Computed values

Crystal & Case & Method & Remark & ΔEB(Hf 4f7/2) relative to the substrate line [eV] \\
\hline
F-terminated monoclinic HfO₂(001) (7.6 bridging F/nm²) & surface Hf atom (bonded to 4 O and 2 F, and to Cl of the adsorbate; 1.1 Å below the adsorbate-free surface's top heavy atom) beside intact adsorbed ZrCl4, adsorbate coverage of 0.95 per nm² & HSE06 ΔSCF on r2SCAN+rVV10 geometries & its lab check passed, but had no case like this; one of several forms of this termination; the surface is metastable, as it has a lower form; less sure for a transition metal in a compound & 0.47 \\